transition-state theory on optB88-vdW//r²SCAN+rVV10 run on amorphous Al₂O₃ with 7.2 OH/nm², reaction O-H* + CoCp(CO)2 → O-Co(CO)2* + CpH (CoCp(CO)2 = dicarbonyl(cyclopentadienyl)cobalt), surface cell area 1.11 nm², p = 10 Pa (remark: r2SCAN+rVV10 missed its lab check on sticking probabilities; includes a surface proton's move; one patch of a glass that a learned potential made; the slab has a lower form) finished: log10 of the net rate per site in s⁻¹, ignoring competing reactions (150 °C) = -4.6, log10 of the net rate per site in s⁻¹, ignoring competing reactions (250 °C) = -3.9, log10 of the net rate per site in s⁻¹, ignoring competing reactions (350 °C) = -3.5, log10 of the net rate per site in s⁻¹, ignoring competing reactions (450 °C) = -3.1
transition-state theory on ωB97M-V//r²SCAN+rVV10 run on a-Si₃N₄ with 4.3 NH₂/nm² and 4.3 NH/nm², reaction [C5H7O2]* + Ru(EtCp)(NC4H4) → EtCp* + [C5H7O2]Ru(NC4H4) (Ru(EtCp)(NC4H4) = (ethylcyclopentadienyl)(pyrrolyl)ruthenium) at a full inhibitor layer of acetylacetone (enol) (bound by Hacac + NH2* → C5H7O2* + NH3; 3.4 per nm²), less one molecule per cell,, surface cell area 1.16 nm², p = 10 Pa (remark: not checked against measurements; from a constrained structure, not a true saddle; its edge-sharing tetrahedra may be unusually reactive; one patch of a glass that a learned potential made; the final products' energy is unknown; the slab has a lower form; with estimated vibrations) finished: log10 of the net rate per site in s⁻¹, ignoring competing reactions (150 °C) = -69.9, log10 of the net rate per site in s⁻¹, ignoring competing reactions (250 °C) = -56.9, log10 of the net rate per site in s⁻¹, ignoring competing reactions (350 °C) = -48.0
transition-state theory on optB88-vdW//r²SCAN+rVV10 run on amorphous SiO₂ with 4.1 OH/nm², reaction C3H9Si* + H2 → C3H10Si + H* at a full inhibitor layer of (dimethylamino)trimethylsilane (bound by SiMe3(NMe2) + H* → SiC3H9* + C2H7N; 2.8 per nm²), surface cell area 1.45 nm², p = 10 Pa (remark: r2SCAN+rVV10 missed its lab check on layers' densities and losses; one patch of a glass that a learned potential made; the loss may only thin the layer; the slab has a lower form) finished: log10 of the net rate per site in s⁻¹, ignoring competing reactions (150 °C) = -26.6, log10 of the net rate per site in s⁻¹, ignoring competing reactions (250 °C) = -21.0, log10 of the net rate per site in s⁻¹, ignoring competing reactions (350 °C) = -17.1, log10 of the net rate per site in s⁻¹, ignoring competing reactions (450 °C) = -14.4
transition-state theory on ωB97M-V//r²SCAN+rVV10 run on amorphous HfO₂ with 6.7 OH/nm², reaction [C4H10O3Si]H* + HfCp(NMe2)3 → [C4H10O3Si]Hf(C5H5)(NMe2)2* + HNMe2 (HfCp(NMe2)3 = (cyclopentadienyl)tris(dimethylamido)hafnium) at a full inhibitor layer of butyltrihydroxysilane (bound by Si(nBu)(OH)3 + OH* → SiC4H11O3* + H2O; 4.2 per nm²), surface cell area 1.19 nm², p = 10 Pa (remark: not checked against measurements; from a constrained structure, not a true saddle; one patch of a glass that a learned potential made; the reference layer relaxed to a lower form; the separated products may be too high; with estimated vibrations) finished: log10 of the net rate per site in s⁻¹, ignoring competing reactions (150 °C) = -1.8, log10 of the net rate per site in s⁻¹, ignoring competing reactions (250 °C) = -2.8, log10 of the net rate per site in s⁻¹, ignoring competing reactions (350 °C) = -3.5
transition-state theory on rev-vdW-DF2//r²SCAN+rVV10 run on bare tungsten(110), reaction Hf(NMe2)4 → Hf(NMe2)3* + NMe2* (Hf(NMe2)4 = tetrakis(dimethylamido)hafnium) at a full inhibitor layer of ethanethiol (bound by EtSH → C2H5S* + ½ H2; 6.1 per nm²), less one molecule per cell,, surface cell area 1.48 nm², p = 10 Pa (remark: not checked against measurements; an unconfirmed saddle; the product can fall back, so it assumes a further step that takes 1 s; with estimated vibrations) finished: log10 of the net rate per site in s⁻¹, ignoring competing reactions (150 °C) = -29.1, log10 of the net rate per site in s⁻¹, ignoring competing reactions (250 °C) = -27.3, log10 of the net rate per site in s⁻¹, ignoring competing reactions (350 °C) = -26.1
transition-state theory on HSE06-D3(BJ)//r²SCAN+rVV10 run on NH₂/OH/NH-terminated amorphous Si₂N₂O (1.7, 3.4 and 3.4 groups/nm², respectively), reaction N-H* + SiCl4 → N-SiCl3* + HCl, surface cell area 1.18 nm², p = 10 Pa (remark: r2SCAN+rVV10 missed its lab check on sticking probabilities; its edge-sharing tetrahedra may be unusually reactive; one patch of a glass that a learned potential made; the adsorbed by-product has given its proton to another atom; the slab has a lower form) finished: log10 of the net rate per site in s⁻¹, ignoring competing reactions (150 °C) = -1.1, log10 of the net rate per site in s⁻¹, ignoring competing reactions (250 °C) = -1.1, log10 of the net rate per site in s⁻¹, ignoring competing reactions (350 °C) = -1.0, log10 of the net rate per site in s⁻¹, ignoring competing reactions (450 °C) = -1.0
transition-state theory on rev-vdW-DF2//r²SCAN+rVV10 run on bare Ru(0001), reaction [CH3O3S]* + HfCl4 → Cl* + [CH3O3S]HfCl3* at a full inhibitor layer of methanesulfonic acid (bound by MeSO3H → CH3SO3* + ½ H2; 5.7 per nm²), 1.57 nm² cell, gas at 10 Pa (remark: not checked against measurements; from a constrained structure, not a true saddle; the product can fall back, so it assumes a further step that takes 1 s; the top may be a constrained point on the way into the layer; with estimated vibrations) finished: log10 of the net rate per site in s⁻¹, ignoring competing reactions (150 °C) = -6.7, log10 of the net rate per site in s⁻¹, ignoring competing reactions (250 °C) = -5.9, log10 of the net rate per site in s⁻¹, ignoring competing reactions (350 °C) = -6.9
transition-state theory on rev-vdW-DF2//r²SCAN+rVV10 run on bare Mo(110), reaction Ru(tmm)(CO)3 → C7H5O3Ru* + H* (by C-H scission; Ru(tmm)(CO)3 = tricarbonyl(trimethylenemethane)ruthenium) at a full inhibitor layer of butylphosphonic acid (bound by BuPO3H2 → PC4H10O3* + ½ H2; 5.9 per nm²), less one molecule per cell,, 1.54 nm² cell, gas at 10 Pa (remark: not checked against measurements; from a constrained structure, not a true saddle; the final products' energy is unknown; the inhibitors move aside, over an unknown barrier; the reference layer relaxed to a lower form; with estimated vibrations) finished: log10 of the net rate per site in s⁻¹, ignoring competing reactions (150 °C) = -67.2, log10 of the net rate per site in s⁻¹, ignoring competing reactions (250 °C) = -54.9, log10 of the net rate per site in s⁻¹, ignoring competing reactions (350 °C) = -46.6